Computed values

Crystal  Symmetry  System  Theory  Result
RuAgNa2F8  Cmmm, #65  -  r²SCAN  Ru–F nearest-neighbor distance 1.89 Å; Ag–F nearest-neighbor distance 2.03 Å; Na–F nearest-neighbor distance 2.21 Å
RuMgSi2  Cmcm, #63  99Ru Mössbauer resonance  r²SCAN  ruthenium isomer shift referenced to metallic ruthenium -0.28 mm/s; Ru quadrupole coupling constant 0.75 mm/s; electric field gradient V_zz at Ru 9.63 ×10²¹ V/m²; ruthenium electric field gradient (EFG) asymmetry parameter 0.09
PtPd9Co2  P4/mmm, #123  -  r²SCAN  Co atomic magnetic moment μ(Co) 2.32 μ_B; Pt atomic magnetic moment μ(Pt) 0.22 μ_B
CrSn3P6O24  R3, #146  -  r²SCAN  electric field gradient V_zz at Cr -0.22 ×10²¹ V/m²; chromium electric field gradient (EFG) asymmetry parameter 0.00; magnitude of the Cr quadrupole coupling constant 0.812 MHz; highest-frequency Cr NQR line 0.406 MHz